Calculated properties

SrMgZn2Si2 in #164 / r2SCAN meta-GGA / heat of formation -0.29 eV per atom
Ti2GaB6 in #166 / PET-OMat-S (machine-learned potential) / heat of formation -0.47 eV per atom
MgTiPtCu in F-43m / r2SCAN meta-GGA / heat of formation -0.57 eV per atom
ordered HfSe1.5Te0.5 in #8 / r2SCAN meta-GGA (remark: doubtful: it includes the strain energy of another functional's geometry) / heat of formation -1.40 eV per atom
SnSi2 in #141 / DFT (PBEsol) / heat of formation 0.13 eV per atom
Ca3AlO in Pm-3m / HSE06 hybrid DFT / heat of formation -1.29 eV per atom
ScNbO4 in #88 / r2SCAN+D3(BJ)-ATM (remark: doubtful: it includes the strain energy of another functional's geometry) / heat of formation -3.36 eV per atom
AlAu2Cu9 in P-3m1 / r2SCAN meta-GGA / heat of formation -0.07 eV per atom
HfAl2Si in #63 / AM05 / heat of formation -0.38 eV per atom
NaAgIn2S4 in #82 / MACE-MPA-0+D3(BJ) (machine-learned potential) / heat of formation -0.71 eV per atom
Cd2Zn4Se3Te3 in #156 / DFT (PBEsol) / heat of formation -0.47 eV per atom
Ga4AlN4Sb in #160 / PET-OMAD-S (machine-learned potential) / heat of formation -0.52 eV per atom
YAlPAs in #9 / r2SCAN meta-GGA / heat of formation -1.04 eV per atom
BePb4S5 in #166 / r2SCAN meta-GGA / heat of formation -0.54 eV per atom
HfTi2Al4 in #139 / r2SCAN meta-GGA / heat of formation -0.44 eV per atom
RbPdH3 in #194 / DFT-LDA / heat of formation -0.41 eV per atom
SrAuSi in P63/mmc / r2SCAN+SOC / heat of formation -0.73 eV per atom
WRuCoNi in #47 / r2SCAN+rVV10 / heat of formation 0.02 eV per atom
Hf3WN4 in #65 / HSE06 hybrid DFT / heat of formation -1.29 eV per atom
IrRuGe4 in #123 / r2SCAN meta-GGA / heat of formation -0.08 eV per atom
TaCoAl in #74 / RPA@r2SCAN / heat of formation -0.35 eV per atom
MgCdSeTe in #160 / BEEF-vdW / heat of formation -0.80 eV per atom
Ti4AgSiN2 in P-6m2 / PET-OMat-S (machine-learned potential) / heat of formation -1.10 eV per atom
Ba4Cu2Sb3P in #8 / PET-MAD-S 1.6 (machine-learned potential) / heat of formation -0.94 eV per atom
Cd3S2Se in #44 / PET-MAD-S 1.6 (machine-learned potential) / heat of formation -0.80 eV per atom
Ca3Ag2Al in P4/mmm / r2SCAN meta-GGA / heat of formation -0.26 eV per atom
Li2LaAlO4 in I-42m / MACE-MPA-0 (machine-learned potential) / heat of formation -2.91 eV per atom
BaCaZn2Pb2 in #164 / PET-OMAD-S (machine-learned potential) / heat of formation -0.40 eV per atom
LaPdNiZn in #160 / MS1 / heat of formation -0.53 eV per atom
Zr2V3Ir in #166 / r2SCAN+rVV10 / heat of formation -0.48 eV per atom
Mg2Sc6CO in #225 / r2SCAN meta-GGA / heat of formation -0.92 eV per atom
Ir4Pd2InGa5 in #139 / PET-OMAD-S (machine-learned potential) / heat of formation -0.40 eV per atom